Calculated properties

pristine AlN (10-10) facet, surface Al atom (bonded to 4 N, and to Ga of the adsorbate; 1.0 Å below the adsorbate-free surface's top heavy atom) beside reacted GaEt3 (split into C4H10Ga (on Al and N) and C2H5 (on Al)), coverage 1.08 × 10¹⁴ cm⁻²
functional: r2SCAN+rVV10
remark: other products may be lower
d_min(Al–N): 1.85 angstrom
longest Al–N bond: 1.89 angstrom
Al–Ga(ads) bond length: 2.58 angstrom